Simulation summary

1. gas-phase ligand-exchange reaction HfF4 + AlH3 → HfHF3 + AlH2F: ωB97X-D3(BJ) interatomic distance R(Hf-H) of the newly created bond in the first product 1.85 Å, Hf-H Mayer BO (bond formed, product 1) 0.97, Hirshfeld partial charge on the Hf atom of the first product 0.96 e, Al-F bond length in the second product (bond formed by the reaction) 1.66 Å, Mayer bond order of the new Al-F bond in the second product 1.08, Hirshfeld charge on Al in the second product 0.61 e
2. gaseous HfH2Cl⁻, singlet, anion of: chlorodihydridohafnium: ωB97X-D3(BJ) Hf–H distance (center to ligand) 1.941 Å, d(Hf–Cl) 2.407 Å, ∠Cl–Hf–H 134 deg, H–Hf–H interatomic angle 92 deg